At the DFT-PBEsol level, Hf3CO2 (Immm) (+2% biaxial strain in the (001) plane) shows a volume of 12.0 A^3/atom.
According to rVV10, N2SeS2O2 (C2/c) (at 0.5 GPa) has a volume of 17.1 A^3/atom.
According to DFT-r2SCAN, HgSb2Se2Cl2 (C2/m) has a volume of 29.5 A^3/atom.
At the DFT-r2SCAN level, ZrKSbO5 (C2/c) shows a minimum optical phonon frequency ω_min at the Γ point (imaginary modes negative) of 61.71 cm-1, a relative permittivity ε_r (electronic contribution, averaged over directions) of 3.543 and an isotropically averaged refractive index n(λ → ∞) of 1.882.